Simulation summary

With DFT (PBEsol), we obtain for Ga transport along the Σ11 (113)/[1-10] symmetric tilt grain boundary in face-centred cubic Ir (remark: the same calculation in r2SCAN missed its lab check) a segregation energy from its most stable site in bulk Ir (negative if bound) of -0.36 eV.